DFT results

At the rVV10 level, PtSe₂I₆ (P1̄, no. 2) (remark: doubtful) shows an electron effective mass of 0.12 mₑ. At the HSE06+D3(BJ) level, Sc2S2BrI (Pmm2) shows an electron effective mass of 3.80 mₑ. According to GAM, YCuOS (R3̄m, no. 166) (remark: doubtful) has an electron effective mass of 0.37 mₑ. At the r2SCAN+D3(BJ) level, AlNbO₄ (aluminum niobate) (Cmmm, no. 65) shows an electron effective mass of 0.93 mₑ. According to DFT-LDA, Ba₆S₅Te (C2/m, no. 12) (remark: doubtful) has an electron effective mass of 0.41 mₑ. According to DFT (PBEsol), MnHfF6 (R-3) (remark: doubtful) has an electron effective mass of 2.06 mₑ. At the DFT (PBEsol) level, KPbIrH₆ (P3m1, no. 156) shows an electron effective mass of 0.69 mₑ. According to DFT (PBEsol), ordered Sc₀.₅In₀.₅N (R3̄m, no. 166) has an electron effective mass of 0.69 mₑ. According to DFT (PBEsol), Pb₃HgTe₄ (R3m, no. 160) has an electron effective mass of 0.11 mₑ. At the DFT (PBEsol) level, Cs2AlGaF8 (I4/mmm) shows an electron effective mass of 0.54 mₑ. At the DFT (PBEsol) level, La₂SSe₂ (Immm, no. 71) shows an electron effective mass of 0.65 mₑ. According to PBEsol+SOC, LiGaTe₂ (lithium gallium telluride) (P4̄m2, no. 115) (remark: doubtful) has an electron effective mass of 0.10 mₑ.